Simulation summary

* LaMg2AsS5 (P-1): r2SCAN+rVV10 formation energy -1.48 eV atom⁻¹
* Y2ThFe4Rh2Ge2Si4 (I4/mmm): r2SCAN formation energy -0.72 eV atom⁻¹
* MgZnGaNbO6 (R3): PBEsol formation energy -2.27 eV atom⁻¹
* Tl2MoO6 (P21/c): r2SCAN formation energy -1.36 eV atom⁻¹
* Cu-Sn-Bi compound CuSn2Bi3 (P3m1): r2SCAN+rVV10 formation energy 0.05 eV atom⁻¹
* lithium magnesium iodide (Li6MgI8) (Fm-3m): r2SCAN formation energy -1.34 eV atom⁻¹
* yttrium boride (Y7B) (Pmmn): r2SCAN formation energy -0.10 eV atom⁻¹
* gold bismuth sulfide (Au4Bi2S) (I4/mmm): r2SCAN+rVV10 formation energy 0.14 eV atom⁻¹
* chalcopyrite AgInS2: r2SCAN formation energy -0.58 eV atom⁻¹
* Mn3WO6 (Ia-3): r2SCAN+U formation energy -2.11 eV atom⁻¹
* Ba2Mn2OSe2F2 (I4/mmm): r2SCAN formation energy -2.58 eV atom⁻¹
* barium titanium arsenide (BaTiAs2) (R-3m): r2SCAN formation energy -1.07 eV atom⁻¹
* Mg5CrAs4 (P-3m1): r2SCAN+rVV10 formation energy -0.64 eV atom⁻¹
* Ga2Mo3N6 (Cmcm): r2SCAN formation energy -0.47 eV atom⁻¹
* AuBO2 (P2_1/c): r2SCAN formation energy -1.53 eV atom⁻¹
* chromium thorium nitride (CrTh2N4) (I4/mmm): r2SCAN formation energy -1.52 eV atom⁻¹
* Co-Zn-Ga compound Co3ZnGa3 (P6_3/mmc): r2SCAN formation energy 0.01 eV atom⁻¹
* WOI2 (Pmmn): HSE06+D3 formation energy -0.70 eV atom⁻¹
* silver gallium telluride (AgGaTe2) (I-42d): r2SCAN formation energy -0.34 eV atom⁻¹; vs experimental value: formation enthalpy = -140.2 kJ/mol
* manganese indium titanium telluride (Mn2InTiTe5) (P2_1/m): r2SCAN+rVV10 formation energy -0.57 eV atom⁻¹
* bismuth nickel oxide (Bi2Ni2O5) (I4/mmm): r2SCAN+U+rVV10 formation energy -0.99 eV atom⁻¹
* platinum silicide (PtSi3) (I4mm): r2SCAN formation energy -0.02 eV atom⁻¹
* LiFe(SO4)F (P-1): r2SCAN+U formation energy -2.01 eV atom⁻¹
* Cs-Mg-In-Sn compound Cs3MgInSn3 (Pm): r2SCAN formation energy -0.34 eV atom⁻¹